Crystal & Space group & System & Functional & Remark & Result \\
\hline
reaction Ru(cymene)(chd)* → Ru(cyclo[C(CH(CH3)2)CHCHC(CH2)CHCH])(chd)* + H* on Ru(0001) precovered with 5.7 NH per nm² & - & 1.59 nm² cell, chd: 1,3-cyclohexadiene, cymene: p-cymene & harmonic transition-state theory on r²SCAN+rVV10//rev-vdW-DF2 & the same calculation in rev-vdW-DF2 missed its lab check on clean surfaces' barriers; any barrier to entering the layer is left out; may be too fast, as any rise to the separated fragments isn't counted & log₁₀ of the reaction probability per gas-surface collision at 300 °C, without blocking by the layer 0.0 \\
α-quartz SiO2 & P3221 & vacancy of Si, net spin 0 μB at charge -2 and 1 μB at charge -3 & r2SCAN meta-GGA & a lower electronic state was found; an unsure charge correction; other motions may carry the capture; one vibration describes it poorly; from an extrapolated curve; such barriers missed their lab check, and real ones can be far lower & non-radiative hole-capture barrier by Marcus theory, starting from charge state -3 0.10 eV \\
loss of one H atom from adsorbed NHNH to the W(110) surface, leaving NHN* and H* & - & - & optB88-vdW//rev-vdW-DF2 & the same calculation in rev-vdW-DF2 missed its lab check & activation barrier relative to the adsorbed reactant 1.23 eV; transition-state level on the energy profile, with the gas-phase reactant as zero -2.58 eV \\
Ag(001)/P4mm-KNbO$_{3}$(001)/Ag(001) junction in short circuit & - & 17 cation planes thick, ending in KO, fcc Ag strained to fit the film, abrupt single-domain model, planes counted from the interface that the polarization points away from & r²SCAN+rVV10 & not checked against measurements & average cation charge from Bader analysis in cation layer 13 0.83 e; average cation charge from Bader analysis in cation layer 14 2.87 e; average cation charge from Bader analysis in cation layer 15 0.83 e; average cation charge from Bader analysis in cation layer 16 2.84 e; average cation charge from Bader analysis in cation layer 17 0.80 e \\
initially clean Si(111)-(2×2) adatom–rest-atom surface after adsorption of 15.6 H atoms per nm² & - & reaction 1/2 H2(g) → H(surface), lateral cell area of 1.53 nm² & RPBE//r²SCAN+rVV10 & r2SCAN+rVV10 missed its lab check on metals; a rebuilt layer, which a real surface needn't reach & mean ΔE$_{rxn}$ from zero up to this coverage -0.37 eV; mean ΔE$_{rxn}$ from 11.7 nm⁻² up to this coverage 0.22 eV \\
amorphous InGaZnO4 of low density (4.75 g/cm³) & - & O atom (bonded to 2 In, 1 Ga and 1 Zn; 3.06 Å from the defect) at an O vacancy holding one H (charge +1; as H on metal; the missing O was bonded to 3 In; nearest metals In at 2.2 Å, In at 2.2 Å, In at 3.0 Å, Zn at 3.2 Å and In at 3.7 Å) & HSE06 on r²SCAN geometries & such values missed their lab check; a learned potential made the glass & C_Q (e²qQ/h) of ¹⁷O -3.36 MHz \\
aqueous reaction Si(OH)$_{3}$-NH$_{2}$ + HF + CH3COOH (Si–N cleavage, silicon nitride cluster model) & - & reactants plus 3 explicit H2O, preformed etchant complex conc. 1 M, associative mechanism & r²SCAN-D4/SMD//B3LYP-D4 & this method missed its lab check; ωB97M-V's Si-N barriers are far below those from measured etch rates & ΔG‡(25 °C, largest rise from reactants or any earlier minimum) 14.2 kJ/mol; log10 of the pseudo-first-order Eyring rate constant per bond in s⁻¹ at 25 °C and 1 mol/L preassociated etchant 10.3 \\
an isolated pair of neutral He and Co atoms & - & lowest electronic state found, relative to the separate atoms & scalar-relativistic ωB97M-V & not checked against measurements & E$_{int}$ at R = 1.2 Å 3.411 eV; E$_{int}$ at R = 1.3 Å 2.306 eV; E$_{int}$ at R = 1.4 Å 1.673 eV; E$_{int}$ at R = 1.5 Å 1.419 eV; E$_{int}$ at R = 1.6 Å 1.141 eV; E$_{int}$ at R = 1.8 Å 0.852 eV \\
CsCl-type AgZn & - & - & RPBE & not checked against measurements & electron-phonon coupling constant λ 0.489; transport e-ph coupling strength λ$_{tr}$ 0.522; Allen-Dynes logarithmic average phonon frequency 7.14 meV \\
reaction cyclo[CCCHCHCHCH]* → CHCHCHCHCC* on Si-terminated tetragonal WSi2(112) & - & - & RPBE//rev-vdW-DF2 & the surface itself rearranges & activation barrier relative to the adsorbed reactant 1.94 eV \\
the gas-phase reaction [Y(SiH3)3]2 → 2 Y(SiH3)3 & - & - & a collision-limit estimate on ωB97M-V//PBE0-D3(BJ) & not checked against measurements & log₁₀ of the upper-bound high-pressure-limit rate coefficient in s⁻¹ at 200 °C -16.0; log₁₀ of the upper-bound high-pressure-limit rate coefficient in s⁻¹ at 300 °C -9.3; log₁₀ of the upper-bound high-pressure-limit rate coefficient in s⁻¹ at 400 °C -4.5 \\
non-crystalline In–Ga–Zn oxide with [In]:[Ga]:[Zn] = 1:1:2 & - & H atom (neighbours Zn at 1.67 Å (which has 3 O), Zn at 1.72 Å (3 O), In at 2.36 Å (5 O); nearest O at 2.71 and 2.72 Å) at an O vacancy holding one H (charge +1; as H on metal; the missing O was bonded to 1 In, 1 Ga and 2 Zn; nearest metals Zn at 1.9 Å, Zn at 1.9 Å, In at 2.3 Å, Ga at 2.9 Å and Ga at 3.6 Å) & r2SCAN meta-GGA & such values missed their lab check, which had only other elements; a learned potential made the glass & ²H quadrupolar coupling constant (C_Q) 0.052 MHz; EFG asymmetry parameter η 0.74 \\
(010) surface of antipolar orthorhombic (Pbca) HfO2 & - & long axis a, with water at a chemical potential of -1.0 eV from a free molecule's energy at 0 K, lowest termination found & r²SCAN+rVV10 & this method missed its lab check & surface energy 1.24 J/m² \\
amorphous Ga2O3 & - & Ga atom (bonded to 6 O at 1.88 to 2.04 Å), defect-free, quenched sample 4 & r²SCAN with semicore states & such values missed their lab check; a learned potential made the glass & ⁷¹Ga C_Q -14.1 MHz \\
Mo(CH$_{2}$CHCH$_{2}$)$_{3}$(CH$_{2}$CHCH)(a) → Mo(CH$_{2}$CHCH$_{2}$)$_{3}$(a) + CH$_{2}$CHCH(a) on the molybdenum (110) surface & - & - & optB88-vdW//rev-vdW-DF2 & the same calculation in rev-vdW-DF2 missed its lab check; the barrier may be far too high, as the path may not begin at the reactant's lowest pose; only an estimate, as no saddle converged & activation barrier relative to the adsorbed reactant 1.44 eV \\
Sn_6 cluster on hydroxylated α-Al$_{2}$O$_{3}$(0001) with 15.3 bridging OH groups per nm² & - & unreacted adsorbed state & HSE06+D3(BJ)//r²SCAN+rVV10 & the same calculation in r2SCAN+rVV10 missed its lab check; the program warned about an electronic state; the flat form isn't level & energy of the heaped or upright form less the flat-lying form -0.77 eV \\